{"formula": "OH-terminated amorphous Al2O3 (7.2 OH nm⁻²)", "case": "C atom (in a molecule with no bond to the surface; bonded to 2 H and 2 C; one of 2 alike) of intact adsorbed (benzene)(1,3-cyclohexadiene)ruthenium, coverage 0.90 per nm²", "xc": "r2SCAN+rVV10", "remark": "one small patch, and a learned potential made the glass; the surface is metastable, as it has a lower form", "shortest bond length C-H [Å]": 1.09, "longest bond length C-H [Å]": 1.10, "shortest bond length C-C [Å]": 1.52, "longest bond length C-C [Å]": 1.53, "height above the adsorbate-free surface's top heavy atom [Å]": 2.4}
{"formula": "α-cristobalite SiO2(101) with 4.9 single silanols per nm²", "case": "C atom (in CH3AlClO3; bonded to 2 H, O and Al) of the adsorbed product of the step O-AlMeCl* + O3 → O-AlCl(CH2-OOOH)* (earlier: AlMe2Cl monomer binds at O-H and loses Me as CH4), coverage 0.61 per nm²", "xc": "r2SCAN+rVV10", "remark": "the product may have lower forms", "shortest bond length C-H [Å]": 1.09, "longest bond length C-H [Å]": 1.10, "bond length C-O [Å]": 1.46, "bond length C-Al [Å]": 2.00, "height above the adsorbate-free surface's top heavy atom [Å]": 2.1}
{"formula": "bare, distorted (100) surface of cubic TaN", "case": "C atom (in C2H6N; bonded to 3 H and N; one of 2 alike) of reacted Sn(NMe2)4 (split into C6H18N3Sn (on Ta) and C2H6N (on Ta)), coverage 0.65 per nm²", "xc": "r2SCAN+rVV10", "remark": "the thin slab distorts; the surface is metastable, as it has a lower form; other products may be lower", "shortest bond length C-H [Å]": 1.09, "longest bond length C-H [Å]": 1.10, "bond length C-N [Å]": 1.45, "height above the adsorbate-free surface's top heavy atom [Å]": 2.4}
{"formula": "pristine monoclinic ZrO2(-111)", "case": "C atom (in C2H5; bonded to 2 H and C, and to Zr of the surface; C-C 1.53 Å, C-surface Zr 2.39 Å) of the adsorbed product of the step ZnEt* → Zn* + Et* (earlier: ZnEt2 dissociates at its bond to Et), coverage 0.75 per nm²", "xc": "r2SCAN+rVV10", "remark": "the product may have lower forms", "shortest bond length C-H [Å]": 1.10, "longest bond length C-H [Å]": 1.11, "height above the adsorbate-free surface's top heavy atom [Å]": 0.8}